Simulation summary

A neutral C vacancy in calcite CaCO3 [R-3c] (30-atom cell) was studied in HSE06@PBE, where its calculated maximum bandgap in the neighbourhood of the Fermi energy equals 5.321 eV and its calculated HOMO-LUMO gap equals 5.321 eV.
A neutral Cd vacancy (site 1 of 3) in Cd3Zn3S5Se [P3m1] (36-atom supercell) was studied in DFT-LDA, where its calculated maximum bandgap in the neighbourhood of the Fermi energy equals 1.148 eV and its calculated HOMO-LUMO gap equals 0.000 eV.
A neutral Fe antisite on the Bi site in R-phase BFO (30-atom supercell) was studied in GGA-PBE, where its calculated maximum bandgap in the neighbourhood of the Fermi energy equals 0.731 eV and its calculated HOMO-LUMO gap equals 0.731 eV.
Ge replacing As in ordered AlP0.8As0.2 [I-4] (1-in-4 replacement) was studied in rSCAN, where its calculated maximum bandgap in the neighbourhood of the Fermi energy equals 1.691 eV and its calculated HOMO-LUMO gap equals 0.000 eV.